First-principles data

SnFe<sub>5</sub> [P-3m1, no. 164] / r²SCAN+rVV10 / modulus of rigidity (G): 58 GPa / modulus of elasticity in tension: 155 GPa
SnIn<sub>2</sub>CdAs<sub>4</sub> [I-42m, no. 121] / r²SCAN / modulus of rigidity (G): 27 GPa / modulus of elasticity in tension: 70 GPa
Bi2ZnO4 [C2/m] / r²SCAN+rVV10 / modulus of rigidity (G): 33 GPa / modulus of elasticity in tension: 85 GPa
PdNiSi<sub>2</sub> [P2<sub>1</sub>/m, no. 11] / r²SCAN / modulus of rigidity (G): 74 GPa / modulus of elasticity in tension: 193 GPa
Cd<sub>4</sub>HgTe<sub>5</sub> [R3m, no. 160] / r²SCAN+rVV10 / modulus of rigidity (G): 14 GPa / modulus of elasticity in tension: 37 GPa
ScCuS<sub>2</sub> [P3m1, no. 156] / r²SCAN / modulus of rigidity (G): 41 GPa / modulus of elasticity in tension: 107 GPa
TlTi<sub>3</sub> [I4/mmm, no. 139] / r²SCAN / modulus of rigidity (G): 60 GPa / modulus of elasticity in tension: 151 GPa
NiCu<sub>2</sub>O<sub>3</sub> [Pmmn, no. 59] / r²SCAN / modulus of rigidity (G): 60 GPa / modulus of elasticity in tension: 155 GPa
ErMnO3 [Pnma] / r²SCAN+U / modulus of rigidity (G): 80 GPa / modulus of elasticity in tension: 209 GPa
InScS<sub>3</sub> [I4<sub>1</sub>/amd, no. 141] / r²SCAN / modulus of rigidity (G): 24 GPa / modulus of elasticity in tension: 64 GPa
V2AlB6 [P6/mmm] / r²SCAN / modulus of rigidity (G): 192 GPa / modulus of elasticity in tension: 458 GPa
IrNi<sub>3</sub>Y<sub>2</sub> [R-3m, no. 166] / GGA-PBEsol / modulus of rigidity (G): 57 GPa / modulus of elasticity in tension: 153 GPa
TaMg<sub>2</sub>N<sub>2</sub> [P-3m1, no. 164] / r²SCAN+rVV10 / modulus of rigidity (G): 83 GPa / modulus of elasticity in tension: 210 GPa
In<sub>3</sub>Cd<sub>3</sub>Sc<sub>2</sub> [Pmmm, no. 47] / r²SCAN / modulus of rigidity (G): 39 GPa / modulus of elasticity in tension: 98 GPa
FeY<sub>2</sub>SbO<sub>7</sub> [Imma, no. 74] / r²SCAN+U / modulus of rigidity (G): 103 GPa / modulus of elasticity in tension: 260 GPa
ZrSc<sub>3</sub>N<sub>3</sub> [C2/m, no. 12] / r²SCAN / modulus of rigidity (G): 117 GPa
Ga<sub>5</sub>Ni<sub>2</sub>Y [Immm, no. 71] / GGA-PBEsol / modulus of rigidity (G): 52 GPa / modulus of elasticity in tension: 134 GPa
Sr4BiI5 [C2/m] / r²SCAN+rVV10 / modulus of rigidity (G): 10 GPa / modulus of elasticity in tension: 25 GPa
Sr2LaFe2O7 [I4/mmm] / r²SCAN / modulus of rigidity (G): 77 GPa / modulus of elasticity in tension: 196 GPa
PbIr2O6 [P-31m] / r²SCAN / modulus of rigidity (G): 44 GPa / modulus of elasticity in tension: 114 GPa
CuY<sub>5</sub>Te<sub>4</sub> [C2/m, no. 12] / r²SCAN+rVV10 / modulus of rigidity (G): 35 GPa / modulus of elasticity in tension: 89 GPa
PbZr<sub>3</sub>O [Cmcm, no. 63] / r²SCAN / modulus of rigidity (G): 43 GPa / modulus of elasticity in tension: 117 GPa
Fe4O3F5 [Cmcm] / r²SCAN+U / modulus of rigidity (G): 58 GPa / modulus of elasticity in tension: 155 GPa
Ga<sub>2</sub>SrTe<sub>4</sub> [Cccm, no. 66] / r²SCAN+rVV10 / modulus of rigidity (G): 17.9 GPa / modulus of elasticity in tension: 44.3 GPa
VSiO<sub>3</sub> [R-3, no. 148] / r²SCAN+U / modulus of rigidity (G): 141 GPa / modulus of elasticity in tension: 351 GPa
Fe7Co2 [P-3m1] / r²SCAN / modulus of rigidity (G): 99 GPa / modulus of elasticity in tension: 255 GPa
VK<sub>2</sub>S<sub>2</sub>F [P2/m, no. 10] / r²SCAN / modulus of rigidity (G): 6 GPa / modulus of elasticity in tension: 16 GPa
CuV<sub>2</sub>P<sub>3</sub>O<sub>12</sub> [R-3c, no. 167] / r²SCAN+U / modulus of rigidity (G): 48 GPa / modulus of elasticity in tension: 130 GPa
K2SnBi [P21/m] / r²SCAN / modulus of rigidity (G): 10 GPa / modulus of elasticity in tension: 26 GPa
Dy2Pd2Ga [Immm] / r²SCAN / modulus of rigidity (G): 32 GPa / modulus of elasticity in tension: 88 GPa
Fe<sub>2</sub>Sc<sub>2</sub>Si<sub>2</sub>C [C2/m, no. 12] / r²SCAN / modulus of rigidity (G): 90 GPa / modulus of elasticity in tension: 225 GPa
trirutile cobalt(II) tantalate / r²SCAN / modulus of rigidity (G): 90 GPa / modulus of elasticity in tension: 236 GPa